crystal & space group & case & method & remark & surface energy σ [J/m2] \\
\hline
hexagonal GaYO$_{3}$(11$\bar{2}$0) surface & P6$_{3}$cm & - & DFT (r2SCAN) & - & 0.89 \\
monoclinic Nb$_{2}$Mg$_{3}$O$_{8}$(111) surface & C2/m & - & DFT (r2SCAN) & - & 1.04 \\
monoclinic Li$_{4}$Ni$_{3}$Ti$_{3}$O$_{16}$Te$_{2}$(001) surface & Cm & - & DFT (r2SCAN) & - & 0.54 \\
orthorhombic Pd$_{2}$CaAs(100) surface & Pnma & - & DFT (r2SCAN) & - & 0.95 \\
rhombohedral InMg$_{2}$SbO$_{6}$(10$\bar{1}$7) surface & R3 & - & DFT (r2SCAN) & may be polar & 1.33 \\
orthorhombic RhNiB(100) surface & Pnma & no spin & DFT (r2SCAN) & - & 2.38 \\
orthorhombic Ga$_{6}$La$_{4}$O$_{15}$(011) surface & Ima2 & - & DFT (r2SCAN) & - & 1.21 \\
Mg2HgF6 & P42/mnm & (100) surface & DFT (r2SCAN) & - & 0.59 \\
orthorhombic Sc$_{2}$SrO$_{4}$(130) surface & Cmcm & - & DFT (r2SCAN) & - & 0.91 \\
Mg3Se2S & Cc & (33-1) surface & r2SCAN+rVV10 & - & 0.68 \\
NaLiZn3O4 & Cm & (010) surface & DFT (r2SCAN) & - & 1.01 \\
ZnTi$_{2}$N MAX phase(10$\bar{1}$1) surface & - & - & DFT (r2SCAN) & - & 2.00 \\